DFT results

formula  space group  system  method  result
tantalum  Im-3m  biaxially strained by +3% in the (110) plane  PBEsol+SOC  DOS within ~0.2 eV of EF 1.509 states/eV per atom; mean magnitude of the group velocity on the Fermi surface 5.331 10⁵ m/s
C15 yttrium dialuminide  -  biaxially strained by -1% in the (001) plane  GGA-PBEsol  DOS within ~0.2 eV of EF 0.598 states/eV per atom
YAlSi  Cmcm  -  vdW-DF-C09  DOS within ~0.2 eV of EF 0.279 states/eV per atom
molybdenum phosphide  I41md  fixed TaP cell  GGA-PBE  DOS within ~0.2 eV of EF 0.662 states/eV per atom; mean magnitude of the group velocity on the Fermi surface 3.725 10⁵ m/s
Fe3Ag3Ga2  Pmmm  applied [010]–[001] shear of +2.25%  GGA-PBE  DOS within ~0.2 eV of EF 0.727 states/eV per atom; near-EF spin polarization -44.32 %; largest on-site spin moment 2.597 Bohr magnetons; strain energy 1.376 meV per atom; shearing stress (τ) 1.342 GPa
ScTaNb2Mn2  Imm2  under an applied pressure of 15 GPa  GGA-PBEsol  DOS within ~0.2 eV of EF 0.703 states/eV per atom
GaVTe4  P-6m2  fixed AlVTe4 cell  PBE+D3(BJ)  DOS within ~0.2 eV of EF 0.686 states/eV per atom; near-EF spin polarization -23.79 %; largest on-site spin moment 0.820 Bohr magnetons
MnP-type nickel monosilicide  Pnma  uniaxial [010] strain of +1%  MS2  DOS within ~0.2 eV of EF 0.242 states/eV per atom